Relaxed structures from a DFT study of Gd on Mg's site in MgZn7Se8 (F-43m)

They can include metastable forms and reference structures, such as a clean host or a free molecule. Learned potentials proposed many of the starting structures, and made any amorphous part.

A periodic cell (GdMg3Se32Zn28, charge +1), relaxed in r2SCAN:
64
Lattice="0 11.4043 0 -11.4043 0 0 0 0 11.4043" pbc="T T T"
Zn -2.917 2.906 0.032
Zn -0.002 5.692 -0.001
Zn -8.499 8.487 0.032
Se -4.287 1.429 1.428
Se -1.429 4.279 1.429
Se -9.974 7.114 1.428
Se -7.122 9.973 1.427
Se -7.136 4.265 1.461
Se -4.248 7.154 1.466
Se -1.537 9.866 1.538
Se -9.834 1.57 1.575
Zn -2.9 0.029 2.897
Zn -5.703 2.866 2.864
Zn -0.033 2.904 2.916
Zn -8.539 5.693 2.862
Zn -2.864 5.702 2.863
Zn -11.374 8.505 2.896
Zn -5.703 8.536 2.862
Zn -8.497 11.372 2.911
Se -1.466 7.154 4.248
Se -4.25 9.935 4.247
Se -1.429 1.428 4.286
Se -7.143 1.471 4.259
Se -9.932 4.258 4.261
Se -4.274 4.28 4.274
Se -7.121 7.122 4.274
Se -9.97 9.973 4.283
Mg -5.693 0 5.692
Zn -8.542 2.858 5.709
Zn -2.864 2.864 5.705
Mg -11.401 5.711 5.693
Zn -5.698 5.699 5.696
Zn -8.534 8.537 5.702
Zn -2.864 8.538 5.698
Zn -0.001 11.395 5.703
Se -9.975 1.426 7.12
Se -4.26 1.47 7.143
Se -7.12 4.281 7.118
Se -1.461 4.264 7.137
Se -9.929 7.143 7.143
Se -4.275 7.122 7.119
Se -7.137 9.939 7.139
Se -1.429 9.972 7.121
Zn -8.497 0.023 8.496
Zn -11.378 2.905 8.494
Zn -5.715 2.855 8.538
Zn -8.54 5.689 8.54
Zn -2.865 5.692 8.537
Zn -5.699 8.536 8.536
Zn -0.032 8.486 8.498
Zn -2.912 11.372 8.497
Se -1.575 1.571 9.834
Se -9.835 9.827 9.834
Se -4.264 4.255 9.928
Se -7.144 7.143 9.929
Se -7.123 1.425 9.975
Se -9.973 4.278 9.972
Se -1.429 7.114 9.972
Se -4.281 9.972 9.971
Gd -11.375 0.03 11.375
Zn -8.494 2.906 11.378
Mg -5.692 5.711 11.4
Zn -2.895 8.504 11.375
Zn -5.703 11.396 11.403

A periodic cell (GdMg3Se32Zn28, charge -1), relaxed in r2SCAN:
64
Lattice="0 11.4043 0 -11.4043 0 0 0 0 11.4043" pbc="T T T"
Zn -5.684 0.031 0.03
Zn -11.384 5.797 0.029
Zn -8.485 8.508 0.038
Zn -2.863 8.569 0.028
Zn -2.969 2.957 0.075
Mg -5.757 5.672 0.104
Se -7.21 4.175 1.431
Se -1.407 4.314 1.433
Se -4.29 1.454 1.485
Se -9.937 7.162 1.48
Se -4.232 7.17 1.477
Se -1.459 9.936 1.513
Se -7.111 10.007 1.452
Se -9.846 1.574 1.672
Zn -8.454 5.653 2.823
Zn -8.514 0.013 2.941
Zn -2.85 0.031 2.882
Zn -0.016 2.909 2.946
Zn -5.735 2.963 2.856
Zn -2.84 5.726 2.882
Zn -11.374 8.541 2.893
Zn -5.676 8.563 2.869
Se -7.105 1.491 4.272
Se -1.45 1.458 4.308
Se -9.931 4.314 4.276
Se -4.234 4.301 4.309
Se -7.093 7.14 4.274
Se -1.429 7.154 4.28
Se -4.211 9.943 4.258
Se -9.967 9.978 4.291
Zn -11.392 0.025 5.669
Zn -8.537 2.884 5.681
Zn -5.669 5.727 5.708
Zn -2.821 8.55 5.717
Zn -8.522 8.558 5.678
Mg -5.69 11.399 5.681
Zn -2.802 2.925 5.791
Mg -0.035 5.651 5.776
Se -9.926 1.395 7.042
Se -4.28 1.49 7.104
Se -7.112 4.319 7.125
Se -4.225 7.129 7.139
Se -9.938 7.185 7.097
Se -7.098 9.908 7.127
Se -1.414 10.01 7.131
Se -1.351 4.151 7.287
Zn -8.481 0.025 8.501
Zn -2.783 5.659 8.531
Zn -8.517 5.806 8.532
Zn -0.023 8.492 8.511
Zn -2.982 11.367 8.473
Zn -5.676 2.892 8.554
Zn -5.664 8.541 8.56
Zn -11.081 2.533 8.951
Se -9.81 9.794 9.821
Se -7.032 1.403 9.933
Se -1.791 1.558 9.86
Se -4.28 4.334 9.957
Se -9.943 4.548 9.98
Se -7.081 7.176 9.967
Se -1.449 7.169 9.993
Se -4.283 9.976 10.004
Zn -9.287 2.189 10.619
Gd -11.302 0.191 11.224

A periodic cell (GdMg7Se64Zn56, charge +1), relaxed in r2SCAN with forces of up to 0.16 eV/Å left:
128
Lattice="-11.4043 0 11.4043 0 11.4043 11.4043 -11.4043 11.4043 0" pbc="T T T"
Zn -2.913 2.916 0.028
Mg -5.703 5.7 0.017
Zn -8.489 8.492 0.029
Zn -2.908 0.042 2.908
Zn -5.718 2.864 2.864
Zn -0.029 2.917 2.913
Zn -8.546 5.693 2.862
Zn -2.864 5.718 2.864
Zn -11.37 8.503 2.907
Zn -5.692 8.546 2.861
Zn -8.491 11.381 2.914
Se -4.279 4.277 4.279
Se -7.129 7.127 4.279
Se -9.975 9.981 4.286
Se -12.831 12.836 4.287
Mg -5.698 0.015 5.699
Zn -8.546 2.86 5.693
Zn -2.864 2.864 5.718
Mg -11.389 5.706 5.699
Zn -5.706 5.703 5.706
Mg -0.017 5.7 5.704
Zn -8.546 8.546 5.715
Zn -2.861 8.545 5.692
Zn -14.252 8.56 5.711
Zn -11.406 11.408 5.721
Mg -5.702 11.388 5.704
Zn -8.556 14.256 5.716
Se -7.132 4.274 7.132
Se -4.278 7.128 7.13
Se -12.831 9.979 7.133
Se -9.979 12.831 7.133
Se -9.948 7.163 7.164
Se -7.165 9.947 7.166
Se -15.647 12.861 7.165
Se -12.863 15.645 7.167
Zn -8.489 0.032 8.488
Zn -11.376 2.916 8.492
Zn -5.693 2.86 8.547
Zn -8.547 5.716 8.547
Zn -2.862 5.693 8.546
Zn -5.715 8.546 8.547
Zn -0.029 8.492 8.489
Zn -2.913 11.381 8.491
Zn -14.254 5.72 8.554
Zn -17.094 8.559 8.555
Zn -11.403 8.559 8.558
Zn -14.253 11.41 8.559
Zn -8.558 11.404 8.558
Zn -11.409 14.253 8.559
Zn -5.716 14.256 8.556
Zn -8.557 17.098 8.557
Se -7.164 7.163 9.949
Se -9.947 9.945 9.947
Se -12.862 12.861 9.949
Se -15.645 15.644 9.948
Se -9.979 4.285 9.98
Se -12.831 7.132 9.98
Se -15.679 9.979 9.981
Se -4.285 9.981 9.976
Se -18.526 12.83 9.98
Se -7.133 12.831 9.98
Se -9.979 15.677 9.98
Se -12.83 18.526 9.977
Gd -11.389 0.005 11.394
Zn -8.491 2.917 11.376
Zn -11.408 5.721 11.408
Mg -5.697 5.706 11.389
Zn -2.907 8.503 11.37
Zn -14.254 8.559 11.408
Zn -8.558 8.559 11.403
Zn -17.092 11.405 11.407
Mg -11.404 11.402 11.405
Zn -5.72 11.408 11.406
Zn -14.252 14.253 11.402
Zn -8.559 14.253 11.409
Zn -11.405 17.092 11.405
Se -12.836 4.285 12.836
Se -9.98 7.132 12.831
Se -18.527 9.976 12.835
Se -7.132 9.979 12.831
Se -15.678 12.83 12.831
Se -4.287 12.837 12.832
Se -12.83 15.678 12.831
Se -9.976 18.526 12.831
Se -15.648 7.164 12.863
Se -12.864 9.946 12.864
Se -9.948 12.861 12.863
Se -7.166 15.645 12.863
Se -18.545 15.67 12.874
Se -15.661 18.554 12.869
Se -21.248 12.969 12.964
Se -12.966 21.254 12.965
Zn -8.554 5.72 14.254
Zn -11.409 8.559 14.254
Zn -5.711 8.56 14.252
Zn -14.252 11.403 14.252
Zn -8.558 11.41 14.253
Zn -17.094 14.258 14.254
Zn -11.402 14.253 14.252
Zn -14.251 17.103 14.252
Se -12.862 7.163 15.648
Se -15.645 9.946 15.646
Se -7.165 12.861 15.648
Se -9.947 15.644 15.646
Se -9.98 9.979 15.679
Se -12.831 12.83 15.679
Se -18.544 12.875 15.669
Se -21.337 15.668 15.666
Se -15.679 15.685 15.679
Se -18.529 18.536 15.68
Se -12.868 18.554 15.662
Se -15.66 21.345 15.661
Zn -8.555 8.559 17.094
Zn -11.407 11.405 17.091
Zn -14.254 14.258 17.094
Zn -17.107 17.11 17.106
Se -12.834 9.976 18.527
Se -9.979 12.83 18.526
Se -15.667 12.876 18.545
Se -18.533 15.682 18.534
Se -12.874 15.67 18.546
Se -21.339 18.546 18.544
Se -15.68 18.536 18.529
Se -18.544 21.341 18.544
Se -21.238 21.242 21.238
Se -12.962 12.966 21.251
Se -15.666 15.668 21.337
Se -18.543 18.545 21.34

A periodic cell (GdMg3Se32Zn28, charge +1), relaxed in HSE06:
64
Lattice="0 11.4043 0 -11.4043 0 0 0 0 11.4043" pbc="T T T"
Zn -2.917 2.907 0.031
Zn -0.001 5.696 0
Zn -8.496 8.485 0.03
Zn -5.704 11.398 0
Se -4.281 1.422 1.423
Se -1.425 4.276 1.423
Se -9.978 7.12 1.423
Se -7.125 9.976 1.423
Se -7.132 4.271 1.462
Se -4.253 7.148 1.464
Se -1.537 9.864 1.537
Se -9.834 1.569 1.577
Zn -2.9 0.025 2.899
Zn -5.7 2.856 2.855
Zn -0.034 2.906 2.916
Zn -8.547 5.701 2.855
Zn -2.855 5.699 2.855
Zn -11.375 8.502 2.897
Zn -5.704 8.545 2.854
Zn -8.494 11.37 2.913
Se -1.425 1.422 4.281
Se -7.138 1.467 4.262
Se -9.936 4.263 4.262
Se -4.273 4.277 4.272
Se -7.124 7.128 4.272
Se -1.465 7.149 4.253
Se -4.255 9.935 4.253
Se -9.977 9.976 4.28
Zn -8.55 2.851 5.707
Zn -2.856 2.856 5.7
Mg -11.401 5.712 5.692
Zn -5.702 5.699 5.7
Zn -8.544 8.545 5.699
Zn -2.856 8.546 5.703
Mg -5.692 11.403 5.691
Zn -0.001 11.398 5.704
Se -9.977 1.422 7.126
Se -4.263 1.466 7.138
Se -7.127 4.273 7.125
Se -1.462 4.27 7.131
Se -9.934 7.139 7.138
Se -4.273 7.128 7.123
Se -7.131 9.938 7.131
Se -1.424 9.976 7.124
Zn -8.494 0.016 8.492
Zn -11.382 2.908 8.491
Zn -5.71 2.851 8.548
Zn -8.548 5.693 8.547
Zn -2.857 5.7 8.545
Zn -5.699 8.544 8.544
Zn -0.033 8.485 8.495
Zn -2.914 11.369 8.494
Se -1.576 1.567 9.833
Se -9.838 9.825 9.835
Se -4.264 4.263 9.934
Se -7.138 7.139 9.933
Se -7.128 1.422 9.976
Se -9.977 4.275 9.976
Se -1.425 7.119 9.977
Se -4.28 9.976 9.977
Gd -11.375 0.027 11.375
Zn -8.491 2.909 11.381
Mg -5.692 5.711 11.4
Zn -2.897 8.502 11.376

A periodic cell (GdMg3Se32Zn28, net moment 1 μB), relaxed in HSE06:
64
Lattice="0 11.4043 0 -11.4043 0 0 0 0 11.4043" pbc="T T T"
Zn -2.914 2.904 0.032
Mg -5.694 5.707 0
Zn 0 5.697 -0.001
Zn -8.496 8.487 0.031
Zn -5.704 11.401 -0.001
Se -4.285 1.426 1.424
Se -1.427 4.277 1.426
Se -9.976 7.117 1.424
Se -7.124 9.974 1.426
Se -7.133 4.268 1.467
Se -4.251 7.149 1.463
Se -1.549 9.852 1.549
Se -9.836 1.565 1.566
Zn -2.895 0.033 2.894
Zn -5.695 2.86 2.854
Zn -0.033 2.903 2.913
Zn -8.542 5.706 2.854
Zn -2.859 5.695 2.858
Zn -11.367 8.506 2.894
Zn -5.706 8.542 2.858
Zn -8.498 11.368 2.912
Se -1.425 1.425 4.284
Se -7.14 1.468 4.261
Se -9.933 4.261 4.261
Se -4.276 4.278 4.276
Se -7.123 7.124 4.275
Se -1.464 7.15 4.251
Se -4.252 9.937 4.251
Se -9.975 9.976 4.284
Zn -8.55 2.851 5.712
Zn -2.855 2.86 5.694
Zn -5.702 5.699 5.701
Mg -0.001 5.707 5.693
Zn -8.541 8.546 5.694
Zn -2.859 8.543 5.705
Mg -5.695 11.401 5.693
Zn 0 11.401 5.704
Se -9.978 1.422 7.125
Se -4.262 1.468 7.139
Se -7.126 4.274 7.125
Se -1.467 4.268 7.132
Se -9.933 7.138 7.138
Se -4.276 7.124 7.122
Se -7.132 9.933 7.132
Se -1.427 9.974 7.123
Zn -8.485 0.024 8.484
Zn -11.376 2.916 8.485
Zn -5.714 2.851 8.549
Zn -8.549 5.687 8.549
Zn -2.855 5.706 8.54
Zn -5.694 8.546 8.54
Zn -0.033 8.487 8.496
Zn -2.913 11.368 8.497
Se -1.568 1.567 9.834
Se -9.834 9.832 9.834
Se -4.263 4.262 9.932
Se -7.139 7.138 9.932
Se -7.126 1.422 9.978
Se -9.978 4.275 9.978
Se -1.425 7.117 9.975
Se -4.284 9.976 9.975
Gd -11.394 0.007 11.391
Zn -8.485 2.916 11.376
Zn -2.894 8.506 11.367

A periodic cell (GdMg3Se32Zn28, charge -1), relaxed in HSE06 with forces of up to 0.15 eV/Å left:
64
Lattice="0 11.4043 0 -11.4043 0 0 0 0 11.4043" pbc="T T T"
Zn -5.684 0.033 0.035
Zn -11.391 5.79 0.03
Zn -8.482 8.497 0.047
Zn -2.861 8.562 0.017
Zn -2.975 2.968 0.077
Mg -5.765 5.666 0.11
Se -7.237 4.15 1.394
Se -1.412 4.313 1.436
Se -4.295 1.464 1.488
Se -9.943 7.151 1.485
Se -4.236 7.163 1.468
Se -1.468 9.932 1.519
Se -7.11 10.001 1.45
Se -9.832 1.581 1.67
Zn -5.746 2.976 2.846
Zn -8.449 5.643 2.814
Zn -8.501 0.01 2.937
Zn -2.853 0.041 2.882
Zn -0.009 2.921 2.938
Zn -2.842 5.721 2.88
Zn -11.375 8.541 2.898
Zn -5.682 8.556 2.866
Se -7.102 1.495 4.274
Se -1.439 1.465 4.303
Se -9.932 4.322 4.28
Se -4.235 4.295 4.31
Se -7.101 7.135 4.278
Se -1.426 7.145 4.284
Se -9.961 9.983 4.292
Se -4.221 9.951 4.255
Zn -11.398 0.022 5.675
Mg -5.691 0 5.685
Zn -8.539 2.888 5.683
Zn -5.67 5.723 5.71
Zn -2.831 8.548 5.713
Zn -8.522 8.558 5.685
Zn -2.786 2.936 5.788
Mg -0.044 5.641 5.785
Se -9.93 1.405 7.044
Se -4.281 1.501 7.103
Se -7.118 4.319 7.125
Se -4.222 7.119 7.146
Se -9.941 7.174 7.092
Se -7.099 9.918 7.131
Se -1.421 10.002 7.131
Se -1.332 4.134 7.303
Zn -8.481 0.035 8.498
Zn -2.776 5.645 8.531
Zn -8.509 5.807 8.528
Zn -0.018 8.49 8.505
Zn -2.991 11.362 8.468
Zn -5.682 2.903 8.552
Zn -5.661 8.541 8.556
Zn -11.066 2.521 8.967
Se -1.804 1.577 9.843
Se -9.797 9.788 9.819
Se -7.022 1.407 9.93
Se -4.288 4.34 9.96
Se -9.943 4.554 9.973
Se -7.076 7.17 9.969
Se -1.445 7.162 9.986
Se -4.29 9.976 10.006
Zn -9.244 2.226 10.649
Gd -11.308 0.195 11.228

A periodic cell (GdMg3Se32Zn28, charge +1), relaxed in DD-RSH-CAM:
64
Lattice="0 11.4043 0 -11.4043 0 0 0 0 11.4043" pbc="T T T"
Zn -2.919 2.909 0.029
Zn -0.001 5.696 0
Zn -8.492 8.483 0.029
Zn -5.704 11.399 0
Se -4.281 1.422 1.423
Se -1.425 4.274 1.423
Se -9.979 7.12 1.423
Se -7.127 9.976 1.423
Se -7.123 4.278 1.457
Se -4.26 7.141 1.461
Se -1.535 9.866 1.535
Se -9.835 1.567 1.575
Zn -2.902 0.024 2.901
Zn -5.699 2.855 2.854
Zn -0.032 2.909 2.918
Zn -8.547 5.701 2.855
Zn -2.854 5.697 2.854
Zn -11.376 8.5 2.9
Zn -5.705 8.546 2.854
Zn -8.491 11.372 2.916
Se -1.425 1.422 4.28
Se -7.132 1.463 4.27
Se -9.94 4.269 4.27
Se -4.273 4.276 4.273
Se -7.125 7.127 4.273
Se -1.461 7.141 4.26
Se -4.262 9.939 4.26
Se -9.977 9.976 4.279
Mg -5.691 0 5.69
Zn -8.551 2.851 5.708
Zn -2.855 2.855 5.699
Mg -11.401 5.712 5.691
Zn -5.702 5.699 5.701
Zn -8.545 8.546 5.699
Zn -2.855 8.546 5.704
Zn -0.001 11.399 5.703
Se -9.979 1.421 7.128
Se -4.271 1.463 7.131
Se -7.127 4.273 7.126
Se -1.457 4.278 7.123
Se -9.938 7.131 7.131
Se -4.274 7.127 7.124
Se -7.123 9.943 7.123
Se -1.424 9.976 7.126
Zn -8.489 0.015 8.488
Zn -11.383 2.912 8.487
Zn -5.71 2.85 8.549
Zn -8.549 5.692 8.548
Zn -2.856 5.701 8.545
Zn -5.699 8.545 8.544
Zn -0.031 8.482 8.491
Zn -2.917 11.371 8.491
Se -1.575 1.566 9.834
Se -9.838 9.826 9.836
Se -4.272 4.269 9.938
Se -7.132 7.131 9.937
Se -7.129 1.421 9.978
Se -9.978 4.273 9.978
Se -1.425 7.119 9.978
Se -4.28 9.976 9.978
Gd -11.374 0.03 11.374
Zn -8.488 2.913 11.383
Mg -5.691 5.711 11.399
Zn -2.9 8.5 11.377

A periodic cell (GdMg3Se32Zn28, charge -1), relaxed in DD-RSH-CAM with forces of up to 0.11 eV/Å left:
64
Lattice="0 11.4043 0 -11.4043 0 0 0 0 11.4043" pbc="T T T"
Zn -5.678 0.032 0.039
Zn -11.394 5.793 0.035
Zn -8.487 8.496 0.043
Zn -2.867 8.556 0.023
Zn -2.979 2.964 0.073
Mg -5.775 5.661 0.108
Se -7.253 4.135 1.36
Se -1.412 4.307 1.43
Se -7.114 9.999 1.447
Se -4.292 1.46 1.492
Se -4.252 7.146 1.466
Se -9.948 7.159 1.487
Se -1.464 9.936 1.512
Se -9.845 1.563 1.671
Zn -5.753 2.973 2.834
Zn -8.456 5.637 2.797
Zn -8.494 0.006 2.94
Zn -2.855 0.036 2.884
Zn -0.006 2.927 2.937
Zn -2.839 5.72 2.877
Zn -11.383 8.54 2.905
Zn -5.684 8.558 2.863
Se -7.096 1.492 4.278
Se -1.439 1.462 4.295
Se -9.936 4.333 4.281
Se -4.239 4.293 4.302
Se -7.102 7.124 4.265
Se -1.424 7.132 4.297
Se -9.965 9.983 4.29
Se -4.23 9.954 4.265
Zn -11.402 0.021 5.674
Mg -5.695 0.001 5.683
Zn -8.541 2.89 5.678
Zn -5.669 5.722 5.709
Zn -8.519 8.559 5.68
Zn -2.83 8.55 5.713
Zn -2.78 2.933 5.782
Mg -0.04 5.639 5.787
Se -9.931 1.407 7.036
Se -4.288 1.495 7.089
Se -7.118 4.316 7.125
Se -4.218 7.115 7.147
Se -9.944 7.172 7.081
Se -7.098 9.928 7.129
Se -1.42 10.004 7.137
Se -1.314 4.131 7.301
Zn -8.494 0.045 8.509
Zn -2.765 5.642 8.536
Zn -8.503 5.815 8.523
Zn -0.012 8.49 8.505
Zn -2.994 11.365 8.469
Zn -5.673 2.908 8.552
Zn -5.658 8.544 8.556
Zn -11.061 2.523 8.967
Se -9.812 9.799 9.834
Se -7.011 1.411 9.934
Se -1.797 1.562 9.857
Se -4.292 4.355 9.967
Se -9.941 4.561 9.973
Se -7.068 7.168 9.975
Se -1.445 7.169 9.991
Se -4.286 9.974 10.011
Zn -9.201 2.27 10.699
Gd -11.309 0.196 11.223

A periodic cell (GdMg3Se32Zn28, net moment 1 μB), relaxed in DD-RSH-CAM with forces of up to 0.11 eV/Å left:
64
Lattice="0 11.4043 0 -11.4043 0 0 0 0 11.4043" pbc="T T T"
Zn -2.913 2.903 0.032
Mg -5.694 5.708 0
Zn 0 5.696 -0.001
Zn -8.498 8.488 0.031
Zn -5.705 11.401 -0.001
Se -4.286 1.425 1.424
Se -1.427 4.277 1.426
Se -9.976 7.116 1.423
Se -7.125 9.974 1.426
Se -7.125 4.276 1.461
Se -4.256 7.145 1.457
Se -1.543 9.859 1.543
Se -9.842 1.559 1.559
Zn -2.893 0.034 2.892
Zn -5.695 2.86 2.853
Zn -0.033 2.902 2.912
Zn -8.542 5.706 2.853
Zn -2.858 5.694 2.858
Zn -11.366 8.509 2.892
Zn -5.707 8.543 2.857
Zn -8.499 11.368 2.911
Se -1.425 1.425 4.285
Se -7.134 1.462 4.267
Se -9.94 4.267 4.268
Se -4.277 4.277 4.276
Se -7.124 7.123 4.276
Se -1.458 7.145 4.255
Se -4.257 9.943 4.255
Se -9.976 9.977 4.285
Zn -8.551 2.85 5.712
Zn -2.853 2.86 5.695
Zn -5.702 5.699 5.701
Mg -0.001 5.708 5.693
Zn -8.54 8.547 5.694
Zn -2.858 8.543 5.706
Mg -5.694 11.401 5.693
Zn 0 11.401 5.705
Se -9.979 1.421 7.127
Se -4.269 1.462 7.133
Se -7.126 4.274 7.125
Se -1.461 4.275 7.125
Se -9.939 7.132 7.133
Se -4.276 7.124 7.122
Se -7.125 9.939 7.124
Se -1.427 9.974 7.124
Zn -8.485 0.022 8.484
Zn -5.715 2.85 8.55
Zn -11.377 2.916 8.484
Zn -8.55 5.686 8.549
Zn -2.854 5.705 8.54
Zn -5.694 8.547 8.54
Zn -0.032 8.488 8.498
Zn -2.912 11.368 8.498
Se -1.562 1.561 9.841
Se -9.841 9.839 9.84
Se -4.27 4.267 9.938
Se -7.133 7.132 9.937
Se -7.128 1.421 9.979
Se -9.979 4.274 9.979
Se -1.424 7.115 9.975
Se -4.286 9.976 9.976
Gd -11.393 0.007 11.39
Zn -8.485 2.916 11.377
Zn -2.892 8.509 11.366
